Calculated properties

Compound	Symmetry	System	Method	Remark	Isotropic ⁹¹Zr hyperfine coupling a [MHz]
monoclinic ZrO2	P2_1/c	complex formed by a Cl-for-O substitution and a Si-for-Zr substitution (ClO–SiZr), charge 0, spin 1/2, on the O site with 3 Zr at a mean 2.09 Å, about C1 symmetry, nucleus: Zr with 7 O at 2.05 to 2.32 Å, 5.65 Å from the atom with the most spin	r2SCAN on HSE06 geometries	hardly checked against measurements for such a metal; this charge is never the stable one; much of the isotropic part may be the PAW potential's error; the isotropic part is numerically unsure by about 3 MHz; the orbital term is left out, and may be large; the isotropic part lacks core polarization; in a test radical the isotropic part was over 25% off the all-electron value	-5.34